Computed values

Formula & Space group & System & Method & Remark & E$_{vac}$ − E$_{F}$ [eV] \\
\hline
NpSe & Fm-3m & (110) surface, 10.1 Å film & LDA+SOC & - & 3.12 \\
MnCoGe & P-62m & (10-10) surface, 10.5 Å film & DFT (PBEsol) & - & 4.40 \\
Pt$_{3}$Rh & R-3m, no. 166 & (11-20) surface plane, thickness t = 5.5 Å & r²SCAN+SOC & - & 5.27 \\
CoFe$_{2}$MnNi$_{2}$ & P4mm, no. 99 & (110) surface plane, thickness t = 6.9 Å & HSEsol & - & 4.38 \\
Mg2Y3Sc & - & (101) film, about 14 Å thick ({301} on the underlying tetragonal axes), with Li for the outermost Mg & DFT (PBEsol) & - & 3.11 \\
Ti6In2N & - & (111) film, about 10 Å thick (on the ordered crystal's own axes), with Al for the outermost In & DFT (PBEsol) & - & 4.28 \\
C$_{4}$Hf$_{2}$TaV & R-3m, no. 166 & (11-20) surface plane, thickness t = 7.9 Å & r²SCAN+SOC & - & 3.73 \\
ordered Ba$_{0.75}$Sr$_{0.25}$ & - & (001) film, film thickness ~14 Å, {110}-oriented with respect to the parent cubic axes & DFT (r2SCAN) & - & 2.48 \\
Sc$_{3}$SiTe$_{2}$ & C2/m, no. 12 & (010) surface plane, thickness t = 12.0 Å & DFT (LDA) & - & 3.68 \\
BCoNSc & P4/nmm, no. 129 & (100) surface plane, thickness t = 9.9 Å & hybrid DFT (HSE06) & - & 3.83 \\
Ag$_{5}$Au$_{4}$In & - & (100) film, approximately 7 Å thick, indexed in the unit cell of the ordered structure & DFT (LDA) & - & 4.76 \\
AlIr$_{2}$Mg$_{2}$ & Immm, no. 71 & (100) surface plane, thickness t = 7.8 Å & DFT (r2SCAN) & - & 4.28 \\
AlCuIrTi & F-43m, no. 216 & (110) surface plane, thickness t = 6.4 Å & r²SCAN+D3(BJ)-ATM & - & 4.37 \\
Ag$_{5}$Ga$_{6}$Mg & C2/m, no. 12 & (010) surface plane, thickness t = 13.2 Å & DFT (r2SCAN) & - & 4.37 \\
MnNbRuTi & - & (110) film, roughly 9 angstroms thick & rev-vdW-DF2 & - & 4.73 \\
Co$_{2}$CuSn$_{4}$ & R-3m, no. 166 & (0001) surface plane, thickness t = 8.7 Å & DFT (r2SCAN) & - & 4.26 \\
Ir$_{2}$MgNb$_{2}$ & P4/mbm, no. 127 & (100) surface plane, thickness t = 15.3 Å & hybrid DFT (HSE06) & - & 4.10 \\
Cr2Mn & P-3m1 & (10-11) surface, 9.9 Å film & HISS & - & 3.52 \\
In$_{4}$Mg$_{4}$Sn & I4/mmm, no. 139 & (001) surface plane, thickness t = 6.6 Å & r²SCAN+SOC & - & 4.05 \\
Sn2Si7C & R3m & (11-20) surface, 3.8 Å film & DFT (PBEsol) & - & 4.58 \\
Al$_{2}$CaRh$_{2}$ & P4/nmm, no. 129 & (100) surface plane, thickness t = 8.5 Å & DFT (r2SCAN) & - & 3.97 \\
Ba2Ag2Sn & C2/c & (010) surface, 6.3 Å film & DFT (PBEsol) & - & 2.54 \\
S$_{2}$Se$_{2}$TaW & - & neutral Se vacancy defect (Vac$_\text{Se}$) (next to 1 Ta and 2 W) in a sheet, 36 atoms/cell & MS-PBEl & doubtful & 5.49 \\
IrNi & I4$_{1}$/amd, no. 141 & (001) surface plane, thickness t = 11.2 Å & r²SCAN+rVV10 & - & 5.46 \\
TiMo2NbC4 & C2/m & (010) surface, 6.1 Å film & r²SCAN+SOC & - & 4.05 \\
O$_{4}$VW & Pmn2$_{1}$, no. 31 & (010) surface plane, thickness t = 9.4 Å & r²SCAN+rVV10 & - & 5.67 \\
LaCuIn & P-62m & (10-10) surface, 12.9 Å film & r²SCAN+SOC & - & 2.78 \\
C$_{2}$Hf$_{3}$ & R-3m, no. 166 & (11-20) surface plane, thickness t = 6.5 Å & HISS & - & 3.23 \\
AlAuTi & - & (11-20) film, about 9 Å thick, with cadmium in place of the outermost aluminum & hybrid DFT (HSE06) & - & 4.75 \\
Hf$_{3}$NSi & - & (110) film, roughly 10 angstroms thick, using the ordered phase's crystallographic axes, outermost hafnium atoms replaced by titanium & DFT (PBEsol) & - & 3.63 \\
PdSnZr & Pnma, no. 62 & (010) surface plane, thickness t = 9.0 Å & DFT (PBEsol) & - & 4.41 \\
AlSb$_{2}$Ti$_{8}$ & C2/m, no. 12 & (100) surface plane, thickness t = 13.3 Å & hybrid DFT (HSE06) & - & 3.94 \\